Calculated properties

HfPd$_{5}$Sn (#123) by r2SCAN meta-GGA -> elastic constant (C11) 215 GPa, elastic constant (C12) 123 GPa, elastic constant (C13) 137 GPa, elastic constant (C33) 196 GPa, elastic constant (C44) 80.3 GPa, elastic constant (C66) 75.6 GPa
NbNiCu (Immm) by r2SCAN meta-GGA -> field gradient Vzz (Nb) 6.96 ×10²¹ V/m², field gradient's asymmetry (Nb) 0.04, quadrupole coupling size (Nb) 53.9 MHz, highest NQR line (Nb) 8.98 MHz, field gradient Vzz (Ni) 1.25 ×10²¹ V/m², field gradient's asymmetry (Ni) 0.70
NiMn$_{2}$Cl$_{6}$ (#12) by r2SCAN+U+rVV10 shifted to the HSE06 gap -> onset of direct absorption at 1 per μm 3.88 eV, calculated onset above band gap 0.14 eV, onset of direct absorption at 10 per μm 5.16 eV, direct absorption at 589 nm 0.00 per μm, efficiency of an ideal solar cell 0.5 μm thick by direct absorption 0.1 %
BaSr$_{2}$Zn$_{2}$Si$_{2}$ (#166) by r2SCAN+rVV10 -> permittivity at 633 nm (ε1) 6.8, permittivity at 633 nm (ε2) 13
La$_{5}$ScMg$_{4}$ (#123) by r2SCAN meta-GGA (remark: metallic, and in good metals electrons carry most of the heat) -> bulk over shear modulus 1.77, longitudinal sound speed 3.70 km/s, transverse sound speed 2.10 km/s, mean sound speed 2.34 km/s, Debye temperature 220 K, minimum lattice thermal conductivity 0.44 W/(m K)
CsBaCoF$_{6}$ (#74) by r2SCAN+U -> Neel temperature 24 K, mean field temperature 94 K, Curie Weiss temperature -94 K, magnon bandwidth 12 meV, fastest magnon speed 6.9 km/s, slowest magnon speed 1.5 km/s
monoclinic SrLaMgRuO6 (Pc) by r2SCAN meta-GGA -> electrons per atom (filled shells, O 2p) 5.0, band centre from the valence band top (filled shells, O 2p) -2.62 eV
BiGeTe$_{3}$ (#11) by r2SCAN+rVV10 -> states at Fermi level with spin-orbit coupling 0.35 per eV per atom
Cu$_{4}$Zn$_{2}$Ga$_{3}$ (#12) by r2SCAN meta-GGA -> colour CIELAB (L*) 85, colour CIELAB (a*) 0.00, colour CIELAB (b*) 3, colour CIELAB (C*) 3
TlB$_{3}$O$_{5}$ (#15) by r2SCAN meta-GGA -> calculated least direct gap slope with log volume -2.55 eV, hydrostatic bulk modulus 52.1 GPa
BaYAgSe$_{3}$ (#11) by r2SCAN+rVV10 -> field gradient Vzz (Ag) 2.05 ×10²¹ V/m², field gradient's asymmetry (Ag) 0.10, field gradient Vzz (Ba) 2.83 ×10²¹ V/m², field gradient's asymmetry (Ba) 0.16, quadrupole coupling size (Ba) 16.2 MHz, highest NQR line (Ba) 8.11 MHz
Ti$_{5}$Co$_{4}$Ir (#123) by r2SCAN meta-GGA (remark: metallic, and in good metals electrons carry most of the heat) -> bulk over shear modulus 1.89, longitudinal sound speed 6.09 km/s, transverse sound speed 3.39 km/s, mean sound speed 3.78 km/s, Debye temperature 471 K, minimum lattice thermal conductivity 1.3 W/(m K)